Calculated properties

crystal	space group	method	result
MgBe2P2	P-4m2	r2SCAN meta-GGA	volume 16.2 Å³/atom
CoPd2Au4Zn5	P4/mmm	r2SCAN meta-GGA	density 12.98 g/cm³; cohesive energy 3.10 eV/atom; states at Fermi level 0.342 per eV per atom